First-principles data

At the r2SCAN level, Ca2Ag5Zn12 in R-3m, No. 166 shows an imaginary part of the interband dielectric function at 0.5 eV of 148, an imaginary part of the interband dielectric function at 0.75 eV of 101, an imaginary part of the interband dielectric function at 1 eV of 60, an imaginary part of the interband dielectric function at 1.25 eV of 40, an imaginary part of the interband dielectric function at 1.5 eV of 22 and an imaginary part of the interband dielectric function at 2 eV of 13.

According to r2SCAN, TiNb2C2 in C2/c, No. 15 has an imaginary part of the interband dielectric function at 3 eV of 13 and an imaginary part of the interband dielectric function at 5 eV of 10.

According to r2SCAN, La2RhIr4B4 in Fmmm has an imaginary part of the interband dielectric function at 3 eV of 14 and an imaginary part of the interband dielectric function at 5 eV of 9.4.

According to r2SCAN, Ir4Pt in I4/m, No. 87 has an imaginary part of the interband dielectric function at 0.5 eV of 227, an imaginary part of the interband dielectric function at 0.75 eV of 99, an imaginary part of the interband dielectric function at 1 eV of 55, an imaginary part of the interband dielectric function at 1.25 eV of 43, an imaginary part of the interband dielectric function at 1.5 eV of 39 and an imaginary part of the interband dielectric function at 2 eV of 32.

According to r2SCAN, MgPd4In in Cmmm, No. 65 has an imaginary part of the interband dielectric function at 0.5 eV of 50, an imaginary part of the interband dielectric function at 0.75 eV of 23, an imaginary part of the interband dielectric function at 1 eV of 17, an imaginary part of the interband dielectric function at 1.25 eV of 14, an imaginary part of the interband dielectric function at 1.5 eV of 14 and an imaginary part of the interband dielectric function at 2 eV of 11.

At the r²SCAN+rVV10 level, Ca12Bi4N3S in Im-3m, No. 229 shows an imaginary part of the interband dielectric function at 0.5 eV of 12, an imaginary part of the interband dielectric function at 0.75 eV of 1.9, an imaginary part of the interband dielectric function at 1 eV of 1.7, an imaginary part of the interband dielectric function at 1.25 eV of 2.0, an imaginary part of the interband dielectric function at 1.5 eV of 1.1 and an imaginary part of the interband dielectric function at 2 eV of 1.9.

At the r2SCAN level, Pd8Au2Se in Imm2, No. 44 shows an imaginary part of the interband dielectric function at 0.5 eV of 101, an imaginary part of the interband dielectric function at 0.75 eV of 74, an imaginary part of the interband dielectric function at 1 eV of 49, an imaginary part of the interband dielectric function at 1.25 eV of 35, an imaginary part of the interband dielectric function at 1.5 eV of 29 and an imaginary part of the interband dielectric function at 2 eV of 18.

At the r2SCAN level, Y4N3S in P6_3/mmc, No. 194 shows an imaginary part of the interband dielectric function at 3 eV of 1.2 and an imaginary part of the interband dielectric function at 5 eV of 5.0.

At the r2SCAN level, Rh4AgZnGa2 in P4/mmm, No. 123 shows an imaginary part of the interband dielectric function at 3 eV of 11 and an imaginary part of the interband dielectric function at 5 eV of 6.4.

At the r2SCAN level, Pt2CuZn3 in P-3m1, No. 164 shows an imaginary part of the interband dielectric function at 0.5 eV of 153, an imaginary part of the interband dielectric function at 0.75 eV of 65, an imaginary part of the interband dielectric function at 1 eV of 29, an imaginary part of the interband dielectric function at 1.25 eV of 15, an imaginary part of the interband dielectric function at 1.5 eV of 7.5 and an imaginary part of the interband dielectric function at 2 eV of 6.3.

At the r2SCAN level, Hf6ZnSe2 in P-62m shows an imaginary part of the interband dielectric function at 0.5 eV of 41, an imaginary part of the interband dielectric function at 0.75 eV of 41, an imaginary part of the interband dielectric function at 1 eV of 43, an imaginary part of the interband dielectric function at 1.25 eV of 38, an imaginary part of the interband dielectric function at 1.5 eV of 35 and an imaginary part of the interband dielectric function at 2 eV of 27.

According to r2SCAN, antiperovskite Mn3RhN has an imaginary part of the interband dielectric function at 0.5 eV of 73, an imaginary part of the interband dielectric function at 0.75 eV of 33, an imaginary part of the interband dielectric function at 1 eV of 33, an imaginary part of the interband dielectric function at 1.25 eV of 31, an imaginary part of the interband dielectric function at 1.5 eV of 24 and an imaginary part of the interband dielectric function at 2 eV of 19.

According to r²SCAN+rVV10, Fr3AuPo in P6_3/m, No. 176 has an imaginary part of the interband dielectric function at 0.5 eV of 9.8, an imaginary part of the interband dielectric function at 0.75 eV of 0.25, an imaginary part of the interband dielectric function at 1 eV of 0.26, an imaginary part of the interband dielectric function at 1.25 eV of 0.89, an imaginary part of the interband dielectric function at 1.5 eV of 0.54 and an imaginary part of the interband dielectric function at 2 eV of 0.68.

At the r2SCAN level, Ca2Ag3GaGe4 in P-4m2, No. 115 shows an imaginary part of the interband dielectric function at 3 eV of 15 and an imaginary part of the interband dielectric function at 5 eV of 5.6.

According to r2SCAN, SrRhIrP2 in I-4m2, No. 119 has an imaginary part of the interband dielectric function at 0.5 eV of 18, an imaginary part of the interband dielectric function at 0.75 eV of 14, an imaginary part of the interband dielectric function at 1 eV of 14, an imaginary part of the interband dielectric function at 1.25 eV of 17, an imaginary part of the interband dielectric function at 1.5 eV of 15 and an imaginary part of the interband dielectric function at 2 eV of 10.

According to r2SCAN, TiVMo2 in P4/mmm, No. 123 has an imaginary part of the interband dielectric function at 3 eV of 22 and an imaginary part of the interband dielectric function at 5 eV of 14.